MgCu2SiTe3S in Cm, no. 8, conduction electrons | r²SCAN + spin-orbit coupling | thermopower S with 1e+18 carriers/cm³ at room temperature: -412 μV/K | thermopower S with 1e+19 carriers/cm³ at room temperature: -223 μV/K | thermopower S with 1e+20 carriers/cm³ at room temperature: -83 μV/K | thermopower S with 1e+21 carriers/cm³ at room temperature: -51 μV/K
delta-Y2S3, conduction electrons | r²SCAN + spin-orbit coupling | thermopower S with 1e+18 carriers/cm³ at room temperature: -466 μV/K | thermopower S with 1e+19 carriers/cm³ at room temperature: -271 μV/K | thermopower S with 1e+20 carriers/cm³ at room temperature: -102 μV/K | thermopower S with 1e+21 carriers/cm³ at room temperature: -24 μV/K